orthorhombic BaCaHf2O6 (Amm2) by rSCAN → formation energy -3.69 eV per atom
rock-salt indium(III) nitride by PBE+D4 → formation energy 0.13 eV per atom [experiment: InN (P63mc): formation enthalpy = -17 kJ/mol]
Pb3Cd2S4Se (R3m) by DFT-PBEsol → formation energy -0.57 eV per atom
Ca2V3Ag2O10 (I4/mmm) by PBE+U → formation energy -2.24 eV per atom